Task: estimate the HSE result for Sr_La-Al_La in hexagonal lanthanum oxide [No. 164] (charge 0, spin 1/2, about C1 symmetry, nucleus: La with 7 O at 2.33 to 2.70 Å, 2.63 Å from the atom with the most spin) (remark: a lower, rearranged state exists; the isotropic part lacks core polarization).
Answer: principal ¹³⁹La hyperfine value (smallest in size) -17.1 MHz, principal ¹³⁹La hyperfine value (middle in size) -17.2 MHz and principal ¹³⁹La hyperfine value (largest in size) 63.8 MHz

Task: estimate the HSE result for La on Al's site next to Si on Al's site in α-Al2O3 [R-3c] (charge 0, spin 1/2, about C1 symmetry, nucleus: La with 9 O at 2.09 to 2.97 Å, part of the defect, 2.94 Å from the atom with the most spin) (remark: this charge is never the stable one; the isotropic part lacks core polarization).
Answer: principal ¹³⁹La hyperfine value (smallest in size) 35.8 MHz, principal ¹³⁹La hyperfine value (middle in size) 38.4 MHz and principal ¹³⁹La hyperfine value (largest in size) 49.6 MHz